Calculated properties

ordered Ba₀.₅Sr₀.₅NiZnSiGe (P2, no. 3), 2/2 superlattice
functional: HSE06 hybrid DFT
E_f: -0.4 eV per atom